Computed values

Calculations on a surface Zn atom (bonded to H and 3 O; 1.1 Å below the adsorbate-free surface's top heavy atom) beside intact adsorbed SiH4 on hydroxylated wurtzite ZnO(0001), with 5.6 bridging OH per nm² (coverage 0.92 per nm²) with HSE06 ΔSCF on r²SCAN+rVV10 geometries (remark: its lab check passed, but had no case like this; the slab has an unscreened polarization field; the slab's own field lowers the top's lines by roughly 0.2 eV against the substrate's; at best metastable, as a reacted form is lower; a bond of the surface opens) yield a core-level Zn 2p3/2 binding-energy shift (relative to the substrate's own line) of 0.23 eV.